First-principles data

At the PET-OMAD-S (machine-learned potential) level, a sheet of MoReS4 (+1% biaxial strain in its plane) shows a strain energy of 2.138 meV per atom and a mean normal membrane stress (tension positive) of 1.207 N/m.
At the revPBE+D3 level, GaSBr (Pmmn, no. 59) (-2.4% uniaxial strain along [010]) shows a strain energy of 2.643 meV per atom and a uniaxial stress (+ tensile, − compressive) of -1.498 GPa.
At the r2SCAN meta-GGA level, ordered LiTa₀.₅Nb₀.₅O₃ (Fm3̄m, no. 225) (at 10 GPa) shows an a-axis lattice constant of 7.751 Å, a density ρ of 5.473 g/cc, an average nearest-neighbor distance ⟨d_NN⟩ of 2.097 Å, a minimum distance from Li to its nearest neighbors of 2.740 Å, a distance from Li to its farthest first-shell neighbor of 2.740 Å and a relative volume variation of -4.294 %.
At the DFT (PBEsol) level, TiO₂ (titanium dioxide) (Fd3̄m, no. 227) shows a polycrystalline Poisson's ratio ν (Hill average) of 0.224, a speed of sound (longitudinal, polycrystalline) of 7.639 km s⁻¹, an aggregate shear-wave velocity V_S of 4.557 km s⁻¹ and a θ_D^el of 654.8 K. Measurements on TiO2 (P42/mnm) find a Poisson's ratio of 0.28 (296 K, purity 99.6%, sample density 4.01 g/cm3). Measurements on TiO2 (rutile, P42/mnm) find a longitudinal speed of sound of 9.2 km/s (polycrystal), a transverse speed of sound of 5.04 km/s (isotropic polycrystalline average) and a Debye temperature of 780 K (low-temperature limit).
According to DFT (PBEsol), 21R-silicon carbide has a hole effective mass (harmonic mean over directions) of 0.622 mₑ. In experiments on SiC (alpha, wurtzite, P63mc), the hole mass is 1 m_e (300 K).
At the DFT (PBE) level, ordered Sc₀.₇₅In₀.₂₅N (R3̄m, no. 166) (+1.5% uniaxial strain along [1-100]) shows a calculated lowest direct band-gap energy E_dir of 1.621 eV.
At the DFT (PBEsol) level, BaTeF₆ (Fdd2, no. 43) shows a calculated band gap of 5.1 eV.
According to DFT (PBEsol), SnWO₅ (Pm, no. 6) (+1% biaxial strain in the (001) plane, other dimensions held) has a strain energy of 3.079 meV per atom and an average in-plane stress (σ_xx + σ_yy)/2 (tensile > 0) of 4.018 GPa.
At the MACE-MPA-0 (machine-learned potential) level, MnFePt₂Ni₄ (C2/m, no. 12) (+2.25% uniaxial strain along [001]) shows a strain energy of 4.758 meV per atom and a uniaxial stress (+ tensile, − compressive) of 5.136 GPa.
According to PBE+D3, ordered Cd₀.₅Hg₀.₅I₂ (P4̄m2, no. 115) has an average electron effective mass of 0.25 mₑ.
At the DFT (PBE) level, Hf₃CN (R3̄, no. 148) shows a V/N of 14 Å^3/atom.
At the MACE-MPA-0 (machine-learned potential) level, ScYO₃ (P3m1, no. 156) shows a V/N of 13 Å^3/atom.